Computed values

Calculations on ZrTaNi [Fmmm] with r2SCAN yield a DOS(E_F) (with SOC) of 0.77 per eV per atom and a cohesive energy with SOC of 6.15 eV per atom.